Crystal & Space group & Functional & Remark & Atomic volume [Å³/atom] \\
\hline
TaInF3 & Pm-3m & PBEsol & doubtful: a missing or small moment may come from starting with too little spin, or none & 15.3 \\